Computed values

Q: What does r2SCAN+rVV10 give for Si2O3Se in C2?
A: The theoretical band gap is 4.5 eV.

Q: What does DFT-r2SCAN give for monoclinic NaBa₆GdZr₂Ti₆O₂₄ in Cm?
A: The theoretical band gap is 2.8 eV.

Q: What does DFT-HSE06 give for orthorhombic PbHgCd₄O₄(BO₃)₂ in Pnma?
A: The theoretical band gap is 1.8 eV.

Q: What does DFT-HSE06 give for monoclinic CaBeSi₂P₄ in Pc?
A: The theoretical band gap is 2.2 eV.

Q: What does r2SCAN+rVV10 give for orthorhombic Ta₄Se₉ in Cmcm?
A: The theoretical band gap is 0.0 eV.

Q: What does DFT-r2SCAN give for tetragonal W₂Ru₄PdBeB₂ in P4/mbm (ISPIN = 1)?
A: The theoretical band gap is 0.0 eV.

Q: What does G0W0 with spin-orbit coupling give for trigonal GaGeAsO₆ in P312?
A: The theoretical band gap is 4.5 eV.

Q: What does DFT-HSE06 give for trigonal Rb₄Y₂CdHfO₈ in P312?
A: The theoretical band gap is 4.7 eV.